DFT results

Task: estimate the r2SCAN result for Ca2CoCuO4 [Immm] (Immm order with 100% unlike pairs).
Answer: crystal density 4.505 g/cm³, ⟨dNN⟩ 1.997 angstrom, lattice constant a 6.295 angstrom, lattice constant b 6.791 angstrom and length of lattice vector c 9.195 angstrom

Q: What does r2SCAN give for monoclinic Sc2Ge2O7 [C2/c]?
A: The crystal density is 4.181 g/cm³, the ⟨dNN⟩ is 1.808 angstrom, the lattice constant a is 6.576 angstrom, the lattice constant b is 8.721 angstrom, the length of lattice vector c is 9.854 angstrom and the β (conventional cell) is 102.6 degrees.

Q: What does HSE06 give for CsNaPdSe2 [Imm2]?
A: The crystal density is 4.709 g/cm³, the ⟨dNN⟩ is 2.800 angstrom, the lattice constant a is 3.806 angstrom, the lattice constant b is 7.885 angstrom, the length of lattice vector c is 9.879 angstrom and the average nearest-neighbor distance at the 17-coordinate Na site is 3.914 angstrom.

Q: What does PBEsol give for cubic Ti3GeO [Pm-3m]?
A: The crystal density is 5.801 g/cm³, the ⟨dNN⟩ is 2.193 angstrom, the lattice constant a is 4.051 angstrom and the average nearest-neighbor distance at the 12-coordinate Ge site is 2.864 angstrom.

Q: What does r2SCAN give for hexagonal Rb2MnF6 [P6_3mc] (spins alternating (0001) planes)?
A: The crystal density is 3.914 g/cm³ and the ⟨dNN⟩ is 2.068 angstrom.
In the lab, Rb2MnF6 (hexagonal, K2MnF6 type, P63mc) shows a density of 3.98 g/cm³ (X-ray density).

Q: What does r2SCAN+D3(BJ) give for monoclinic WRe2S2Se4 [Cm]?
A: The crystal density is 8.765 g/cm³, the ⟨dNN⟩ is 2.439 angstrom, the lattice constant a is 16.04 angstrom, the lattice constant b is 3.156 angstrom, the length of lattice vector c is 7.504 angstrom and the β (conventional cell) is 110.9 degrees.

Q: What does HSE06 give for monoclinic LaSc3As4Se4 [Pm]?
A: The crystal density is 5.844 g/cm³, the ⟨dNN⟩ is 2.715 angstrom, the lattice constant a is 7.072 angstrom, the lattice constant b is 3.776 angstrom, the length of lattice vector c is 9.464 angstrom and the β (conventional cell) is 90.47 degrees.

Q: What does r2SCAN give for rhombohedral HgVF6 [R-3]?
A: The crystal density is 5.530 g/cm³, the ⟨dNN⟩ is 1.906 angstrom, the lattice constant a is 5.119 angstrom, the length of lattice vector c is 14.51 angstrom and the average nearest-neighbor distance at the 6-coordinate V site is 1.848 angstrom.

Q: What does r2SCAN give for cubic Mg2Ru2O7 [Fd-3m]?
A: The crystal density is 5.003 g/cm³, the ⟨dNN⟩ is 1.965 angstrom, the lattice constant a is 9.875 angstrom and the average nearest-neighbor distance at the 2-coordinate Mg site is 2.138 angstrom.

Q: What does r2SCAN give for Cu2Sn2P3Sb [C2]?
A: The crystal density is 5.261 g/cm³, the ⟨dNN⟩ is 2.367 angstrom, the lattice constant a is 12.64 angstrom, the lattice constant b is 5.660 angstrom, the length of lattice vector c is 5.624 angstrom and the β (conventional cell) is 114.7 degrees.

Q: What does PBEsol give for rhombohedral Zr2VAl3 [R-3m] (spins alternating (10-10) planes)?
A: The crystal density is 5.043 g/cm³ and the ⟨dNN⟩ is 2.768 angstrom.

Task: estimate the PBEsol result for RbSrSb [P63/mmc].
Answer: crystal density 4.568 g/cm³, ⟨dNN⟩ 3.457 angstrom, lattice constant a 5.871 angstrom, length of lattice vector c 7.181 angstrom and average nearest-neighbor distance at the 14-coordinate Rb site 3.801 angstrom

Task: estimate the r2SCAN+rVV10 result for rhombohedral SnPb4Se4Te [R3m].
Answer: crystal density 7.811 g/cm³, ⟨dNN⟩ 3.068 angstrom, lattice constant a 4.375 angstrom, length of lattice vector c 53.53 angstrom and average nearest-neighbor distance at the 6-coordinate Pb site 3.097 angstrom

Q: What does r2SCAN+D3(BJ) give for Nb2WTe6 [C2/m]?
A: The crystal density is 7.880 g/cm³, the ⟨dNN⟩ is 2.723 angstrom, the lattice constant a is 17.54 angstrom, the lattice constant b is 3.634 angstrom, the length of lattice vector c is 8.083 angstrom and the β (conventional cell) is 111.7 degrees.

Q: What does PBEsol give for Fe5Pt4Pd [Pmmm]?
A: The crystal density is 14.49 g/cm³, the ⟨dNN⟩ is 2.650 angstrom, the lattice constant a is 2.681 angstrom, the lattice constant b is 3.713 angstrom, the length of lattice vector c is 13.42 angstrom and the average nearest-neighbor distance at the 12-coordinate Pd site is 2.667 angstrom.

Q: What does r2SCAN give for trigonal BaY2Se3 [P-3m1] (P3m1 order with 17% unlike pairs)?
A: The crystal density is 5.591 g/cm³, the ⟨dNN⟩ is 2.981 angstrom, the lattice constant a is 4.237 angstrom and the length of lattice vector c is 21.09 angstrom.

Task: estimate the r2SCAN result for orthorhombic BaSrHgP2 [Cmc2_1].
Answer: crystal density 5.658 g/cm³, ⟨dNN⟩ 2.858 angstrom, lattice constant a 4.422 angstrom, lattice constant b 17.26 angstrom, length of lattice vector c 7.496 angstrom and average nearest-neighbor distance at the 4-coordinate Hg site 2.737 angstrom

Q: What does r2SCAN give for orthorhombic GaAs [Cmcm]?
A: The crystal density is 6.115 g/cm³, the ⟨dNN⟩ is 2.582 angstrom, the lattice constant a is 5.300 angstrom, the lattice constant b is 5.306 angstrom, the length of lattice vector c is 16.76 angstrom and the average nearest-neighbor distance at the 6-coordinate Ga site is 2.748 angstrom.
Experimentally, GaAs (F-43m) has a density of 5.3169 g/cm³ (single crystal, 298 K).

Task: estimate the PBEsol result for K2AuAgTe2 [C2/m].
Answer: crystal density 4.821 g/cm³, ⟨dNN⟩ 2.916 angstrom, lattice constant a 15.88 angstrom, lattice constant b 5.008 angstrom, length of lattice vector c 5.530 angstrom and β (conventional cell) 91.80 degrees

Q: What does r2SCAN+rVV10 give for trigonal ZnNi2Br6 [P-31m]?
A: The crystal density is 5.107 g/cm³, the ⟨dNN⟩ is 2.549 angstrom, the lattice constant a is 6.359 angstrom, the length of lattice vector c is 6.148 angstrom and the average nearest-neighbor distance at the 6-coordinate Zn site is 2.597 angstrom.

Q: What does r2SCAN give for cubic Fe6AlSnC2 [Fm-3m]?
A: The crystal density is 7.388 g/cm³, the ⟨dNN⟩ is 2.080 angstrom, the lattice constant a is 7.685 angstrom and the average nearest-neighbor distance at the 2-coordinate Fe site is 1.921 angstrom.

Task: estimate the PBEsol result for cubic Fe6In2N [Fm-3m].
Answer: crystal density 9.053 g/cm³, ⟨dNN⟩ 2.095 angstrom, lattice constant a 7.516 angstrom and average first-shell bond length around the Fe site 1.934 angstrom

Q: What does PBEsol give for cubic Li2S?
A: The crystal density is 1.687 g/cm³, the ⟨dNN⟩ is 2.449 angstrom, the lattice constant a is 5.655 angstrom and the average nearest-neighbor distance at the 8-coordinate S site is 2.449 angstrom.
In the lab, it shows a density of 1.66 g/cm³ and a = 5.71 Å (fluorite, X-ray diffraction).

Task: estimate the r2SCAN result for Ti2BAs [Cmcm].
Answer: crystal density 5.259 g/cm³, ⟨dNN⟩ 2.321 angstrom, lattice constant a 3.434 angstrom, lattice constant b 20.75 angstrom, length of lattice vector c 3.217 angstrom and average first-shell bond length around the Ti site 2.513 angstrom